Calculated properties

LDA gives NaRbSi2Tl2 (P4mm) (remark: doubtful) an electronic density of states near the Fermi level (within about 0.2 eV) of 0.290 states/eV per atom.

rVV10 gives ordered Hf3Te0.5Se1.5 (Amm2) (+1.5% biaxial strain in the (001) plane, other dimensions held) a lowest optical-branch frequency at the BZ center (negative for an imaginary mode) of 61.81 cm^-1.

DD-RSH-CAM gives S4Se2Sn2Zr (P3m1) (+3% uniaxial strain along [11-20], other dimensions held) a calculated Eg of 1.53 eV.

PBEsol gives As2CdPb (I-42d) a K0 of 49 GPa.

r²SCAN gives CaGeSr (F-43m) a mh* (harmonic average over directions) of 0.629 m_e.

LDA predicts that Al4CdP4S (R3m) has a mean atomic volume of 20.7 A^3/atom.

r²SCAN predicts that CSi2 (I-4m2) has a calculated Eg of 0.00 eV.

r2SCAN-L gives HgMgSe4Zn2 (R3m) (on the lattice of MgHgZn2S4) a calculated minimum direct band gap of 1.038 eV.

HSE06 gives GeMg2O6Sn (C2/m) a calculated Eg of 4.19 eV.

r²SCAN gives BrNSr2 (R3m) an electron band mass of 0.28 m_e.

r²SCAN predicts that HgIn2Se4 (I-4) (remark: doubtful: it includes the strain energy of another functional's geometry) has a ΔHf of -0.60 eV atom⁻¹.

HSE06 predicts that Ba2GeMg3 (R-3m) has a lowest optical-branch frequency at the BZ center (negative for an imaginary mode) of 46.19 cm^-1.